Computed values

formula, symmetry, case, functional, remark, result
amorphous InGaZnO4 of low density (5.53 g/cm³), -, "O atom (bonded to 2 In and 1 Ga; 2.93 Å from the defect) at interstitial H (charge +1; as a hydroxyl; nearest metals In at 2.6 Å, In at 2.6 Å, Ga at 2.8 Å, Zn at 3.1 Å and In at 3.1 Å)", r2SCAN, such values missed their lab check; a learned potential made the glass; includes a lasting rearrangement of the glass, oxygen-17 quadrupolar coupling C_Q 4.85 MHz; asymmetry parameter of the nuclear quadrupole interaction 0.26
gaseous TiCl3⁺, -, "singlet, cation of: titanium trichloride", ωB97X-D3(BJ), -, "ω_1 (harmonic, 6 modes in ascending order) 102 1/cm; ω_2 (harmonic, 6 modes in ascending order) 134 1/cm; ω_3 (harmonic, 6 modes in ascending order) 135 1/cm; ω_4 (harmonic, 6 modes in ascending order) 488 1/cm; ω_5 (harmonic, 6 modes in ascending order) 593 1/cm; ω_6 (harmonic, 6 modes in ascending order) 593 1/cm"
gaseous TiCl3(StBu), -, name: (tert-butanethiolato)trichlorotitanium, binary-encounter-Bethe (BEB) theory on Hartree-Fock orbitals with an ωB97M-V threshold, not checked against measurements; Hartree-Fock's electronic state may differ from DFT's, Maxwellian-averaged ionization rate coefficient at an electron temperature of 2 eV 4.3e-16 m³/s; Maxwellian-averaged ionization rate coefficient at an electron temperature of 3 eV 4e-15 m³/s; Maxwellian-averaged ionization rate coefficient at an electron temperature of 5 eV 2.9e-14 m³/s; Maxwellian-averaged ionization rate coefficient at an electron temperature of 10 eV 1.7e-13 m³/s
Mn_5 cluster on monolayer WS2, -, "lowest-lying isomer found, unreacted with the support", rev-vdW-DF2, the same calculation in r2SCAN+rVV10 missed its lab check; rests on an intact structure that is metastable against reacting with the surface, fragmentation energy into adsorbed clusters of 3 and 2 atoms 2.34 eV
diamond cubic Si, Fd-3m, "As on Si's site next to interstitial C, net spin 1 μB at charge 0 and 0 μB at charge -1", HISS, it has rearranged away from the named sites; such values missed their lab check, "vertical emission energy for radiative electron capture at charge state 0 0.21 eV; E_abs for electron photoemission to the conduction band from q = -1 (vertical) 0.45 eV; vertical emission energy for radiative capture of a hole by the defect in charge state -1 0.97 eV; vertical valence-band-to-defect transition energy, initial charge 0 1.21 eV"
amorphous Ga2O3, -, "Ga atom (bonded to 4 O; to 5 O without the defect; 2.31 Å from the defect) at an O vacancy holding one H (charge +1; as H on metal; the missing O was bonded to 4 Ga; nearest metals Ga at 1.8 Å, Ga at 2.1 Å, Ga at 2.2 Å, Ga at 2.3 Å and Ga at 3.4 Å)", HSE06 on r2SCAN geometries, such values missed their lab check; a learned potential made the glass, ⁷¹Ga quadrupole coupling C_Q (eQV_zz/h) 20.2 MHz
a-Ta2O5 (4.7 OH/nm²) bearing O-MoF5* from O-H* + MoF6 → O-MoF5* + HF, -, "H2 adsorbed, 1.27 nm² supercell", transition-state theory on optB88-vdW//r2SCAN+rVV10, not checked against measurements; one patch of a glass that a learned potential made; the precursor's own reaction is doubtful; the slab has a lower form, "lg(k_des/s⁻¹), molecular desorption, T = 150 °C 12.8; lg(k_des/s⁻¹), molecular desorption, T = 250 °C 12.8; lg(k_des/s⁻¹), molecular desorption, T = 350 °C 12.8; lg(k_des/s⁻¹), molecular desorption, T = 450 °C 12.8"
wurtzite AlN with 8.33% Be and 8.33% Ge on the cation sublattice, -, "fully relaxed Al40Be4Ge4N48 supercell, one special quasi-random structure", LDA, -, "ε11^S (static, ⊥ c) 8.52; static dielectric constant along c at fixed strain 10.11"
dissociation of adsorbed N2H4 into 2 adsorbed NH2 on Mo(110) at an O precoverage of 10.7 nm⁻², -, surface cell area 1.12 nm², harmonic transition-state theory on optB88-vdW//rev-vdW-DF2, the same calculation in rev-vdW-DF2 missed its lab check on clean surfaces' barriers; the layer has a lower arrangement that the search missed, "log₁₀ of the forward rate constant kf (s⁻¹) at 200 °C 5.5; log₁₀ of the forward rate constant kf (s⁻¹) at 300 °C 6.9; log₁₀ of the forward rate constant kf (s⁻¹) at 400 °C 7.9; log10 of the site-normalized backward rate constant in s⁻¹ at unit coverages, 300 °C -13.6"
gaseous RuO(OH)2, -, name: dihydroxooxoruthenium, PBE0-D3(BJ)//ωB97X-D3(BJ), not checked against measurements; a ground state's spin is unsure, first vertical ionization energy 9.61 eV; adiabatic ionisation energy 9.24 eV; electron affinity (vertical) 1.78 eV; adiabatic electron affinity (AEA) 1.96 eV
the reaction CH3O* → CH3* + O* on Ru(10-11), -, -, rev-vdW-DF2, this method missed its lab check, "forward barrier Ea,fwd, referenced to the adsorbed reactant 1.29 eV"
the gas-phase reaction Fe(CO)4(PH3) → Fe(CO)4 + PH3, -, -, a collision-limit estimate on PBE0-D3(BJ), not checked against measurements; a ground state's spin is unsure, "maximum possible log10 k∞ at 200 °C, k∞ in s⁻¹ 4.8; maximum possible log10 k∞ at 300 °C, k∞ in s⁻¹ 7.3; maximum possible log10 k∞ at 400 °C, k∞ in s⁻¹ 9.0"
amorphous phase of In-Ga-Zn-O with 1:1:4 cation stoichiometry, -, "In atom (bonded to 6 O; 2.79 Å from the defect) at interstitial H (charge +1; as a hydroxyl; nearest metals Zn at 2.5 Å, In at 2.6 Å, Ga at 2.7 Å, In at 2.8 Å and Zn at 2.9 Å)", LAK on r2SCAN geometries, "such values missed their lab check, which had only other elements; a learned potential made the glass; the sign means little, as η is near 1", C_Q (e²qQ/h) of ¹¹⁵In 158 MHz
marcasite RuP2, -, -, rev-vdW-DF2, not checked against measurements, "ΔGf(200 °C) in the harmonic approximation, relative to solid Ru and black P -0.602 eV/atom; ΔGf(300 °C) in the harmonic approximation, relative to solid Ru and black P -0.596 eV/atom; ΔGf(400 °C) in the harmonic approximation, relative to solid Ru and black P -0.591 eV/atom"
the gas-phase protolysis Ga(CH3)3 + H2O2 → Ga(CH3)2(OOH) + CH4, -, -, ωB97M-V//ωB97X-D3(BJ), -, enthalpy change from reactants to products at 298 K -94.2 kJ/mol; Gibbs free energy change for the reaction at 100 °C and 1 bar -90.5 kJ/mol; Gibbs free energy change for the reaction at 200 °C and 1 bar -89.5 kJ/mol; Gibbs free energy change for the reaction at 300 °C and 1 bar -88.4 kJ/mol; Gibbs free energy change for the reaction at 400 °C and 1 bar -87.3 kJ/mol
gas-phase oxidative addition IrCp(CO) + HI → IrHCpI(CO), -, -, ωB97X-D3(BJ), -, entropy change of the reaction at 298 K and 1 bar -161.8 J/(mol K); ΔZPE of reaction 14.5 kJ/mol
amorphous SiO2 with a surface OH concentration of 4.1 per nm², -, "reaction O-H* + O-Hf(OMe)3* → (O)2Hf(OMe)2* + MeOH (later ligand exchange; following O-H* + Hf(OMe)4 → O-Hf(OMe)3* + MeOH; the grafted Hf is bonded to one O and two OH of the surface), 1.45 nm² surface cell", HSE06-D3(BJ)//r2SCAN+rVV10, not checked against measurements; one patch of a glass that a learned potential made, "reaction energy with products at infinite separation 0.48 eV; ΔE_rxn (adsorbed products, before desorption) -0.13 eV; product desorption energy 0.61 eV"
the reaction Al(CH3CH(CH2)CH3)2* + RhCl3* → Al(CH3CH(CH2)CH3)2Cl* + RhCl2* on Al/Rh-terminated RhAl(110), -, -, harmonic transition-state theory on optB88-vdW//rev-vdW-DF2, the same calculation in rev-vdW-DF2 missed its lab check on barriers, "common logarithm of the rate constant of the forward reaction in s⁻¹ per site, at 200 °C and unit coverages 5.5; common logarithm of the rate constant of the forward reaction in s⁻¹ per site, at 300 °C and unit coverages 6.9; common logarithm of the rate constant of the forward reaction in s⁻¹ per site, at 400 °C and unit coverages 7.8"
N interstitial at the Σ5 (310)/[001] symmetric tilt GB in Cu3Au-type Al3Sc, -, A = 1.06 nm² per solute, RPBE, not checked against measurements, "ΔW_sep per solute atom (Rice-Wang), as-cleaved solute site, negative for embrittlement 0.08 eV"
Ni_6 cluster on monolayer MoSe2, -, "lowest-lying isomer found, unreacted with the support", rev-vdW-DF2, the same calculation in r2SCAN+rVV10 missed its lab check, energy released per atom when isolated adatoms aggregate into the cluster (positive if exothermic) 0.16 eV; excess energy per atom relative to the bulk metal 1.71 eV
InAs (F-43m) with Zn on 3.12% of the In sites (5.6×10²⁰ cm⁻³), -, "periodic array of neutral dopants, at the undoped r2SCAN+rVV10 lattice, no spin-orbit coupling", TASK on r2SCAN geometries, not checked against measurements, "rms hole–impurity matrix element times supercell volume at momentum transfer 0.52 Å⁻¹, 0.24 eV from the band edge 31 eV Å³"
the reaction SiCl3I* → SiCl2I* + Cl* on Si-terminated TaSi2(10-12), -, -, RPBE//rev-vdW-DF2, -, transition-state energy referenced to the vapor-phase reactant 0.95 eV
the reaction Al(CH3)BrCl* → Al(CH3)Br* + Cl* on Al-terminated Al3Ta(110), -, -, optB88-vdW//rev-vdW-DF2, this method puts whole depositions too far uphill, reaction energy with each species adsorbed separately 0.47 eV
4H-SiC, -, "V_C-H_i complex, 4H polytype, -1 charge state, C site with 4 Si neighbors at 1.89 Å", r2SCAN, the vacancy's electrons may be shared out unevenly, Si Bader charge averaged over 2 atoms located 3.2 Å from the center of the defect 2.73 e; C Bader charge averaged over 4 atoms located 3.4 Å from the center of the defect -2.73 e